First-principles data

| formula | case | theory | remark | stable charge with the Fermi level at the VBM of GaN [e] | stable charge with the Fermi level at the CBM of GaN [e] |
|---|---|---|---|---|---|
| near-interfacial nitrogen vacancy in the Al2O3/GaN(0001) system | 0.9 Å into the GaN from interface 2, the N face, (000-1), of GaN against Al2O3 | HISS | one site in one model; shallow levels aren't counted; includes a wider rearrangement of the stack; the defect moves or rebonds away from this site | 3 | 1 |
| Ge on Ga's site with added H near the interface of SiO2 on the polar faces of GaN | 3.2 Å into the GaN from interface 1, the Ga face, (0001), of GaN against SiO2 | TASK | one site in one model; shallow levels aren't counted | 2 | 0.00 |
| interstitial H near the Si3N4/GaN(1-100) interface | 0.0 Å into the GaN from interface 2, bonded to 1 N at charge +1, bonded to 1 Si at charge -1 | TASK | one site in one model; shallow levels aren't counted; its depth differs with its charge | 1 | -1 |
| a Ga vacancy near the interface of HfO2 on GaN(0001) | 3.5 Å into the GaN from interface 1, the Ga face, (0001), of GaN against HfO2, at a site bonded to 4 N | DFT (r2SCAN) | one site in one model; shallow levels aren't counted; the defect moves or rebonds away from this site; includes a wider rearrangement of the stack | 3 | -3 |